First-principles data

With N12, we obtain for the (100) surface of Cd3 S3 Te2 Zn2 in I-4m2 (slab thickness = 6.3 Å) an ionization energy of 4.95 eV. Calculations on the (010) surface of Mo1 Ta3 W1 in C2/m (slab thickness = 4.5 Å) with EAM (force field) yield a surface energy of 2.12 J/m².